Simulation summary

H atom loss from gas-phase GeH(NH$_2$)⁻ to give Ge(NH$_2$)⁻ / ωB97M-V//ωB97X-D3(BJ) (remark: not checked against measurements) / ΔE of dissociation at 0 K: 2.87 eV